First-principles data

HSE06 on r²SCAN+rVV10 geometries run on free-standing HfO2 slab (parent phase: monoclinic P21/c, orientation: (001), cation layers: 2), 2 × (O → 2 F) per face per cell, cell area 26 Å² (remark: not checked against measurements) finished: surface energy σ (mean of both faces, relative to the crystal and free HF and H2O at 0 K) = -0.98 J/m², relative energy (references: monoclinic P21/c bulk, free HF and free H2O, 0 K) = -806.2 meV per cation, energy of the exchange reaction between the bare film and HF, evolving H2O, per O replaced by 2 F (negative if exothermic) = -2.334 eV, absolute difference in E_vac between the top and bottom surfaces = 0.00 eV, ionization energy shift with respect to the bare film (referenced to the bulk band edge, average of both faces) = 2.36 eV
scalar-relativistic r²SCAN run on isolated neutral Br–Rh diatomic system, lowest state found, V(r)/(Z_1Z_2e²/4πε_0r) (remark: not checked against measurements) finished: screening function at r = 0.3 Å = 0.128, screening function at r = 0.45 Å = 0.0648, screening function at r = 0.5 Å = 0.0512, screening function at r = 0.6 Å = 0.0334, screening function at r = 0.7 Å = 0.0231, screening function at r = 0.8 Å = 0.0163
binary-encounter-Bethe (BEB) theory on Hartree-Fock orbitals with an ωB97M-V threshold run on gaseous SiF2(OSiH3), name: difluoro(siloxo)silicon (remark: not checked against measurements) finished: peak electron-impact total ionization cross section (TICS) = 8.96 Å², peak position of the electron-impact ionization cross section = 90 eV
transition-state theory on r²SCAN+rVV10 run on a-SiO2 (4.1 OH/nm²), reaction O-H* + MoO2Cl2 → O-MoO2Cl* + HCl at a full inhibitor layer of trimethoxy(propyl)silane (bound by Si(nPr)(OMe)3 + H* → SiC5H13O2* + CH4O; 2.8 per nm²), less one molecule per cell,, lateral cell area 1.45 nm², under 10 Pa of gas (remark: not checked against measurements; one patch of a glass that a learned potential made; the slab has a lower form; with estimated vibrations) finished: log10 of the net rate per site in s⁻¹ at 250 °C, ignoring competing reactions = -0.4, log10 of the net rate per site in s⁻¹ at 400 °C, ignoring competing reactions = -0.4, log10 of the net rate per site in s⁻¹ at 550 °C, ignoring competing reactions = -0.4
transition-state theory on PBEsol with r²SCAN+rVV10's prefactor run on Mo adatom on pseudomorphic 2 ML Pd/Ru(0001) (remark: not checked against measurements; functionals disagree on its spin; the added element's arrangement is assumed; only a scale, as the barrier is under 3 kT) finished: per-path rate constant for hopping in the lowest-barrier direction at 25 °C = 2.3e+11 s⁻¹, per-path rate constant for hopping in the lowest-barrier direction at 100 °C = 3.6e+11 s⁻¹, per-path rate constant for hopping in the lowest-barrier direction at 250 °C = 6.1e+11 s⁻¹, per-path rate constant for hopping in the lowest-barrier direction at 400 °C = 8.1e+11 s⁻¹
scalar-relativistic r²SCAN run on isolated neutral Ti–Pd diatomic system, lowest-lying state found, measured from the free-atom dissociation limit (remark: not checked against measurements) finished: pair potential V(r) at r = 0.6 Å = 972.5 eV, pair potential V(r) at r = 0.7 Å = 542.4 eV, pair potential V(r) at r = 0.8 Å = 309.6 eV
r²SCAN+rVV10 run on W (110), bare, bis(diethylamino)silane adsorbed on a full inhibitor layer of butanethiol (bound by BuSH → C4H9* + S* + ½ H2; 2.7 per nm²), surface cell area 1.48 nm² finished: minimum H(molecule)–S(inhibitor) distance = 2.74 angstrom, height of the precursor's Si relative to the undisturbed layer's topmost non-H atom = 1.0 angstrom, Bader charge of the adsorbate = 0.00 e
rev-vdW-DF2//r²SCAN+rVV10 run on a-Al2O3 (7.2 OH/nm²), reaction [C4H9O3P]H* + MoCl5 → [C4H9O3P]MoCl4* + HCl at a full inhibitor layer of butylphosphonic acid (bound by BuPO3H2 + OH* → PC4H10O3* + H2O; 5.4 per nm²), less one molecule per cell,, surface cell area 1.11 nm² (remark: not checked against measurements; a chelated product may be lower; one patch of a glass that a learned potential made; the reference layer relaxed to a lower form; the slab has a lower form) finished: ΔE_rxn (separated reactants → separated products) = -0.59 eV
r²SCAN+rVV10 run on amorphous phase of Ta2O5, one H2O molecule, in the ring of 7 Ta and 7 O forming one cell's limiting constriction, whose centre lies 1.98 Å from the nearest atom of the undistorted network, shortest contact 1.80 Å for H···O (remark: not checked against measurements; a learned potential made the glass; bonds of the glass change; for the intact gas, which may also react with the glass; one of the path's saddles is unconfirmed, so the barrier may be too low; a lower path may be missing) finished: permeation activation energy EP (maximum along the most favorable pathway through the glass, measured from the free gas) = 0.95 eV, activation energy for diffusion, from the most stable site to the top of the easiest path through the glass = 2.06 eV, ZPE-corrected minus uncorrected permeation barrier = 0.10 eV
rev-vdW-DF2 run on the reaction PtCl2(CO)2* + Si* → PtCl(CO)2* + SiCl* on Si-terminated PtSi(011) (axes b < a < c) (remark: the saddle has no imaginary mode on a rigid slab) finished: Pt-Cl bond length in the transition state (breaking bond) = 2.37 angstrom, dTS(Cl-Si), forming bond = 3.01 angstrom, Bader charge on the adsorbate in the transition state (net) = -1.40 e, E_ZPE(TS) − E_ZPE(IS) = 0.00 eV
r²SCAN+rVV10 run on amorphous phosphosilicate with a 1:8 phosphorus-to-silicon atom ratio (represented by Si32P4O74), one CO molecule, bottleneck of one cell, ring = 9 Si + 1 P + 10 O, d(bottleneck center–nearest atom) = 2.13 Å in the unperturbed host, guest–host d_min = 2.47 Å for C···O (remark: not checked against measurements; the glass is a bond-switching model) finished: permeation activation energy EP (maximum along the most favorable pathway through the glass, measured from the free gas) = 0.67 eV, activation energy for diffusion, from the most stable site to the top of the easiest path through the glass = 0.96 eV, ZPE-corrected minus uncorrected permeation barrier = 0.06 eV
r2SCAN run on amorphous InGaZnO4 of low density (4.75 g/cm³), O atom (bonded to 1 In and 2 Ga; 3.80 Å from the defect) at interstitial H (charge +1; as a hydroxyl; nearest metals Zn at 2.4 Å, Zn at 2.4 Å, Ga at 2.7 Å, In at 2.9 Å and Zn at 3.4 Å) (remark: such values missed their lab check; a learned potential made the glass) finished: oxygen-17 quadrupolar coupling C_Q = 4.56 MHz, electric-field-gradient (EFG) asymmetry η = 0.49
ωB97M-V/SMD//B3LYP-D4 with no outer waters run on aqueous [SbF4(H2O)]⁻, distorted square pyramidal, singlet finished: lowest Sb–F Wiberg bond index = 0.41, maximum Sb–F Wiberg bond index = 0.53, Wiberg bond index between antimony and the aqua ligand = 0.12
scalar-relativistic r²SCAN run on isolated neutral Zn–As diatomic system, lowest-energy state found, classical scattering from the repulsive branch, Zn incident on As at rest, as a function of laboratory energy (remark: not checked against measurements) finished: nuclear stopping cross section at 187 eV = 341 eV Å², nuclear stopping cross section at 562 eV = 652 eV Å², nuclear stopping cross section at 1873 eV = 1210 eV Å², nuclear stopping cross section at 5618 eV = 1850 eV Å²
B2GP-PLYP-D3(BJ)//ωB97X-D3(BJ) run on the gas-phase dissociation AlMe2(OPh) → AlMe(OPh) + CH3 (remark: not checked against measurements) finished: BDE at 0 K = 3.48 eV
HSE06 (partly with r²SCAN force constants) + T-matrix and Boltzmann transport run on ZB indium monoarsenide, tellurium-on-arsenic substitution (Te_As), defects of charge +1 at 1 × 10²⁰ cm⁻³, no scattering by free electrons or holes (remark: the same calculation in r2SCAN missed its lab check on dopants that give free carriers; the defect's scattering is probably a little low) finished: average phonon-defect scattering rate at 0.5 THz = 0.026 ns⁻¹, average phonon-defect scattering rate at 1 THz = 1.3 ns⁻¹, average phonon-defect scattering rate at 1.5 THz = 25 ns⁻¹, average phonon-defect scattering rate at 2 THz = 12 ns⁻¹
HSE06 + Boltzmann transport with a constant mean free path run on CaPtGe2 in Immm, r2SCAN structure, axes a < b < c (remark: the same calculation in r2SCAN missed its lab check; a component's sign depends on the scattering that is assumed; so anisotropic that a polycrystal's value can lie far from the mean) finished: normal Hall coefficient at 295 K (low field along a, negative for n-type conduction) = -3.20 ×10⁻¹⁰ m³/C, ordinary low-field Hall coefficient RH for B ∥ b at 295 K (negative for electrons) = 1.32 ×10⁻¹⁰ m³/C, weak-field ordinary Hall constant at 295 K for a c-axis field (positive if hole-like) = 0.980 ×10⁻¹⁰ m³/C, direction-averaged initial slope dρ_H/dB of the ordinary Hall resistivity at 295 K (negative if electron-like) = -0.299 ×10⁻¹⁰ m³/C
transition-state theory on optB88-vdW//r²SCAN+rVV10 (no better than guessing on published processes) run on Si(100)-(2×1), with one OH and one H on each dimer, and every OH on the same side of the row versus amorphous HfO2 with 6.7 OH per nm², initial uptake of MoO2Cl2 after the inhibitor butanethiol (100 Pa; a full layer wherever it stays), precursor at 10 Pa (remark: r2SCAN+rVV10 missed its lab check on sticking probabilities; first steps on ideal surfaces, not a film's selectivity; one patch of a glass that a learned potential made; the limits are for a further step that takes 1 s or no time; this approach missed its lab check on selectivity) finished: lower limit of log10 of the uptake rate on hydroxylated Si over that on HfO2 (250 °C) = -2.4, upper limit of log10 of the uptake rate on hydroxylated Si over that on HfO2 (250 °C) = 0.7
HSE06 on r²SCAN geometries run on non-crystalline In–Ga–Zn oxide with [In]:[Ga]:[Zn] = 4:1:1, Zn atom (bonded to 4 O; 3.03 Å from the defect) at an O vacancy holding one H (charge -1; as H on metal; the missing O was bonded to 3 In and 1 Ga; nearest metals In at 2.2 Å, In at 2.2 Å, Ga at 2.6 Å, In at 2.9 Å and In at 3.0 Å) (remark: such values missed their lab check; a learned potential made the glass; metals trap two of the electrons, and in HSE06 such forms are almost never as stable as charge +1; includes a lasting rearrangement of the glass) finished: ⁶⁷Zn NQCC (C_Q) = 20.6 MHz
binary-encounter-Bethe (BEB) theory on Hartree-Fock orbitals with an ωB97M-V threshold run on gaseous Ta(NtBu)(NH2)2, name: diamido(tert-butylimido)tantalum (remark: not checked against measurements; Hartree-Fock's electronic state may differ from DFT's) finished: peak electron-impact total ionization cross section (TICS) = 23.0 Å², peak position of the electron-impact ionization cross section = 74 eV
HSE06 ΔSCF on r²SCAN+rVV10 geometries run on Si(100)-2×1 surface saturated with H–Si–Si–NH2 dimers, all oriented the same way within a row, surface Si atom (bonded to N and 2 Si, and to F of the adsorbate; 1.6 Å below the adsorbate-free surface's top heavy atom) beside reacted F2 (split into 2 × F (on Si)), at a coverage of 0.85/nm² (remark: other products may be lower) finished: Si 2p3/2 XPS binding energy referred to the vacuum level of the surface before adsorption and calibrated to a single measured peak = 104.96 eV, EB(Si 2p3/2) − EB(substrate Si 2p3/2) = 1.60 eV
r²SCAN+rVV10 run on bare TiN(100), reaction PhPO3H2 → C6H6O3P* + H* (by O-H scission, with the H going to the surface's N; PhPO3H2 = phenylphosphonic acid), 1.16 nm² cell finished: length of the new H-N bond in the product = 1.02 angstrom
r²SCAN+rVV10 run on layered hexagonal AlN (layers constrained to be planar) with 8.33% of all cations replaced by Y, exclusively in alternate basal planes, no applied stress or strain, modeled with an Al44Y4N48 cell (remark: not checked against measurements) finished: a-axis lattice parameter = 3.342 angstrom, c-axis lattice constant = 4.274 angstrom
PBE0-D3(BJ) run on gas-phase reaction BCl2(NEt2) → BCl2 + NEt2 finished: B-N bond length to the leaving ligand in the reactant = 1.385 angstrom, summed Wiberg-Mayer bond order to the departing ligand = 1.33, relaxed bond stiffness (inverse compliance) of the bond being cleaved = 673 N/m, total Bader charge of the departing ligand in the reactant complex = -0.67 e, electronic dissociation energy to frozen fragments = 547 kJ/mol
rev-vdW-DF2//r²SCAN+rVV10 run on H-covered InP(001)-2×2, neutral S atom on P's site, one H per dimer, 1.39 nm² cell (remark: r2SCAN+rVV10 missed its lab check; includes a rearrangement of the surface) finished: segregation energy from the ninth atomic layer to the top atomic layer (a covered site) (negative if favourable) = 0.21 eV, segregation energy from the ninth atomic layer to the top atomic layer (a threefold site next to one anion) (negative if favourable) = -0.06 eV
ωB97M-V//r²SCAN+rVV10 run on Ge(110) surface with Cl termination, reaction P(SiH3)3(g) + Cl* → P(SiH3)2* + SiH3Cl(g) (exchange with a surface group; the two bonds swap partners) at a surface Ge atom, 1.36 nm² supercell (remark: not checked against measurements; includes the strain of a crowded layer) finished: transition-state energy relative to the adsorbed state = 2.39 eV, transition state energy with respect to the isolated reactants = 1.94 eV, backward barrier from the adsorbed products = 0.35 eV
r²SCAN+rVV10 run on O/Al(110) with 4.4 O atoms nm⁻² adsorbed on the originally clean surface, 0.90 nm² supercell (remark: a rebuilt layer, which a real surface needn't reach) finished: mean Bader charge before the modification, lifted surface Al bonded to 1 O of the added atoms = -0.07 e, average length of the intact Al–Al back bonds before surface modification, for a lifted surface Al that binds 1 added O = 2.806 angstrom, bond length d_avg after modification (unbroken backbonds to Al neighbors, lifted surface Al coordinated to 1 added O) = 3.040 angstrom
r²SCAN+rVV10 run on aluminum replacing hafnium paired with a vacancy of oxygen at the 180-degree domain wall on (010) in polar orthorhombic (Pca21) Hf0.5Zr0.5O2, for a complex in the +1 charge state at (0, 0, 0) and (-0.25, -0.25, -0.25) of the nonpolar parent cell, one per 53 Å² of wall, 3-fold oxygen site, cation layers alternating along c, tetragonal distortion inverted, polar layers in registry, Pbca-like wall advancing as O moves through the cation plane (remark: not checked against measurements) finished: intrinsic domain-wall motion barrier (no defect) for the same wall area = 0.743 eV
ωB97M-V/SMD//B3LYP-D4 with 12 explicit outer waters run on [Fe(C3H4N2)(OH)(H2O)4]+ in aqueous media, octahedral, quintet, ligand bound by 1 ring N, protonated at ring N; ligand, in any protonation state: pyrazole finished: net IAO charge on the outer-sphere waters = 0.19 e
RPBE on rescaled r²SCAN geometries run on CoSi in P213, free-standing 1.1 nm thick (100) film, 20 atomic layers, both faces Co/Si-terminated and cut 0.87 Å above the next Co/Si layer, with 5.2 H atoms/nm² adsorbed in an ordered layer on the top face (remark: not checked against measurements) finished: adsorption energy per H atom relative to ½ H2 (negative = bound, no ZPE) = -0.06 eV
BEEF-vdW on rev-vdW-DF2 geometries run on unfunctionalized Cu2O(111), ordered monolayer of the carboxylic acid C12H24O2 (R-COOH → RCOO* + H*, R = undecyl, H* on a surface anion), grafting density 3.23 molecules/nm², 1 per simulation cell (remark: not checked against measurements; a non-stoichiometric surface may be more stable; protons moved, so the layer isn't quite the equation's product; includes a rearrangement of the surface) finished: grafting energy per molecule from the vapour onto the ungrafted surface (favourable when negative) = -2.03 eV
scalar-relativistic r²SCAN run on isolated neutral Mo–Pd diatomic system, most stable electronic state found finished: E(HOMO) at a distance of 0.3 Å = -5.06 eV, E(HOMO) at a distance of 0.35 Å = -3.75 eV, E(HOMO) at a distance of 0.4 Å = -4.11 eV, E(HOMO) at a distance of 0.45 Å = -3.97 eV, E(HOMO) at a distance of 0.5 Å = -3.92 eV, E(HOMO) at a distance of 0.6 Å = -4.33 eV